Simulation summary

With PBEsol+D3, we obtain for Al2BAs3 (space group Imm2) (-0.5% biaxial strain in the (100) plane) an average volume per atom of 19.1 Å^3/atom.

Calculations on monoclinic Sb2AsS2 (space group C2/m) with HSE06+D3(BJ) yield a calculated energy band gap of 0.35 eV.

With LDA, we obtain for tetragonal InSn2Au (space group P4/mmm) (remark: doubtful: it includes the strain energy of another functional's geometry) a ΔEf of 0.03 eV per atom.

Calculations on Co2ZnGe (space group Cmmm) with GGA-PBEsol (remark: doubtful: it relaxed to a cell whose proportions differ from the given one's by over 8%) yield an average volume per atom of 11.4 Å^3/atom.

With WC, we obtain for tetragonal Pt8NbTa (space group P4/m) a density of states N(E) averaged over approximately EF ± 0.4 eV of 0.996 states/eV per atom.

Calculations on hexagonal Sn2Ti3Zr3Si (space group P-62m) with r²SCAN yield a density of states N(E) averaged over approximately EF ± 0.2 eV of 0.515 states/eV per atom.

With GGA-PBEsol, we obtain for TaPd5 (space group C2/m) a lowest zone-center optical phonon frequency (negative if imaginary) of 110.5 cm⁻¹.

With HSE, we obtain for monoclinic VTiC (space group Cm) a density of states N(E) averaged over approximately EF ± 0.2 eV of 0.499 states/eV per atom.

With PET-MAD-S 1.6 (machine-learned potential), we obtain for AuGaTe2 (space group P1) a bulk modulus B of 18 GPa.

With GGA-PBEsol, we obtain for hexagonal AlNiCuHf (space group P6_3mc) an average volume per atom of 14.4 Å^3/atom.

With GGA-PBEsol, we obtain for Sr2TeCl2 (space group P-3m1) (remark: doubtful) a direction-averaged hole mass mh (harmonic mean) of 0.738 m0.

With LAK, we obtain for hexagonal AlTiC2 (space group P-6m2) a ΔEf of -0.09 eV per atom.

Calculations on rhombohedral AlGa6P3As4 (space group R3m) with r²SCAN yield a lowest zone-center optical phonon frequency (negative if imaginary) of 39.41 cm⁻¹, a mean phonon thermal conductivity κph at a temperature of 300 K of 33.70 W/mK, a basal-plane (⊥ c) lattice thermal conductivity at room temperature of 38.77 W/mK, a κph ∥ c at room temperature of 23.55 W/mK and an isotopically pure lattice thermal conductivity κ_pure at room temperature, averaged over x, y and z of 34.57 W/mK.

Calculations on CoPdSi2 (space group Pmc21) with GGA-PBEsol (remark: without LO-TO splitting) yield an ω_max(Γ) of 426 cm⁻¹.

Calculations on cubic GaAgRhMg (space group F-43m) with LDA yield a density of states N(E) averaged over approximately EF ± 0.2 eV of 0.443 states/eV per atom and a ⟨vF⟩ of 7.378 10⁵ m/s.

Calculations on Cs2CaMgBi2 (space group P-4m2) with r²SCAN (remark: without LO-TO splitting) yield an ω_max(Γ) of 203 cm⁻¹.